Simulation summary

F_O defect in a-In-Zn-O (In/Zn = 1/3), at an O site originally bonded to Zn at 1.95 Å, Zn at 2.00 Å, Zn at 2.03 Å, In at 2.05 Å | DFT-r2SCAN (remark: a learned potential made the glass; not checked against measurements; one site in one model; includes a lasting rearrangement of the glass) | Fermi level, counted upwards from the conduction band minimum, at which the ion takes two electrons and parts into a neutral O vacancy and a distant ion (charge +1): 0.78 eV
W substituting for Cu at the Σ5 (310)[001] symmetric tilt grain boundary in θ-CuAl2, 2.2 solute atoms per nm² | DFT-r2SCAN (remark: may include another fault beside the boundary; the solute changed the boundary's structure) | nearest-neighbour W–Al spacing (minimum): 2.49 Å | nearest-neighbour W–Cu spacing (minimum): 2.93 Å | additional expansion perpendicular to the boundary plane vs. the clean boundary: -0.02 Å
tetragonal hafnium orthosilicate (#141), Hf-site Pb | DFT-HSE06 (remark: a further charge may be stable) | highest stable charge state: 0.00 e | minimum stable charge state: -2 e
rupture of the Zr–O linkage of ZrF3–OSi(OH)3 (a molecular model of zirconium silicate) on reaction with H3PO4 in water, 3 further explicit waters, etchant at 1 mol/L, an alternative to the lowest path found, a path on which the metal first binds the new group | ωB97M-V/C-PCM//B3LYP-D4 (remark: this method missed its lab check; the metal has fewer neighbors than in many solids, so may react far more easily than its film; the metal may hold too few waters; ωB97M-V's barriers on metals are below measured ones; forms with a further bridge, which can be much lower, were left out) | Gibbs free energy barrier at 25 °C (largest rise from the reactants or any preceding minimum): 38.3 kJ mol⁻¹
low-density amorphous SiO2, one NO molecule, at one cell's bottleneck, centred 3.23 Å from the nearest atom of the undisturbed glass, closest contact N to O 3.22 Å | r2SCAN on r2SCAN+rVV10 geometries (remark: not checked against measurements; the glass is a bond-switching model; the search can miss sites where the gas takes an electron or reacts; the top is approximate, as no saddle converged) | percolation barrier for permeation through the glass, measured from the free gas: -0.07 eV | diffusion energy barrier ΔE_diff (top of the easiest pathway through the glass, with the lowest-energy site as zero): 0.06 eV
C on N's site beside a vacancy of N in free-standing monolayer h-BN | dielectric-dependent range-separated hybrid r2SCAN (remark: such values missed their lab check) | (1+/0) thermodynamic transition level above the valence band edge: 1.79 eV | Fermi-level position of the +1/0 charge-state transition, with the vacuum level as zero: -6.05 eV | acceptor ionization energy (0/1-): 6.04 eV | Fermi-level position of the 0/-1 charge-state transition, with the vacuum level as zero: -1.80 eV
bare (110) facet of InAs, band of the antisymmetric Mo-O stretch of O bonded to In and Mo (one mode per cell) at the reacting site after the step MoO2Cl2 → MoO2Cl* + Cl*, 1.6 nm² cell | DFT-PBEsol (remark: not checked against measurements; the product may have lower forms; rough, from few k-points) | infrared band strength per cell, summed over the two in-plane axes: 400 km/mol
Rh(100) surface carrying 3.5 adsorbed iodine atoms per nm², with no termination before adsorption, 1.15 nm² cell | RPBE//r2SCAN+rVV10 (remark: r2SCAN+rVV10 missed its lab check on level shifts; r2SCAN+rVV10's magnetism here may be an artefact) | work function Φ: 4.04 eV | modification-induced work function change, ΔΦ: -0.89 eV